A surface Pt atom (bonded to H and 9 Pt; 0.1 Å above the adsorbate-free surface's top heavy atom; one of 3 alike) beside the adsorbed product of the step H2O → OH* + H* (H2O dissociates at a bond to H) on bare Pt(111) (coverage 0.94 per nm²) was studied in r²SCAN ΔSCF on r²SCAN+rVV10 geometries (remark: the program warned about the relaxation's electronic state; the product may have lower forms), where its Pt 4f7/2 core-level binding energy (CLBE, Fermi-level reference, aligned to one measured peak) equals 70.87 eV, its EB(Pt 4f7/2) − EB(substrate Pt 4f7/2) equals -0.20 eV, its Pt 4f7/2 CLS in the initial-state approximation, relative to the substrate peak equals -0.41 eV and its core-hole screening contribution to the Pt 4f7/2 BE shift relative to the substrate signal equals 0.21 eV.